With r2SCAN+rVV10, we obtain for a 2-atom Ni cluster on α-cristobalite SiO2(101) with 4.9 single silanols per nm² (remark: this method missed its lab check; reactions weren't searched for, so a lower one may exist) an energy difference E(surface bonds broken) − E(lowest intact form) of -1.95 eV.